Calculated properties

Within DD-r²SCAN, Te_O in baddeleyite-type HfO2 (O site with 3 Hf ligands, mean bond length 2.08 Å, net spin moment 1 μB when the charge is +3 and 0 μB when it is +2, metastable geometry at charge +3) (remark: it has rearranged away from the named sites; one charge is never the lowest (negative U)) is found to have a transition level ε(+3/+2) measured from the VBM of 2.29 eV and a transition level ε(+3/+2) measured down from the CBM of 4.29 eV.